Computed values

compound & symmetry & system & functional & strain energy per atom [meV/atom] & average in-plane stress (tensile positive) [GPa] \\
\hline
In$_3$VO$_7$ & R3m, No. 160 & ε$_{biax}$ = -2% in the (0001) plane & PET-MAD-S 1.6+D3(BJ) (machine-learned potential) & 2.310 & -1.205 \\
Nb4MoSi3C8 & P3m1 & +1.6% biaxial strain in the (0001) plane & PET-OMAD-S (machine-learned potential) & 6.183 & 4.931 \\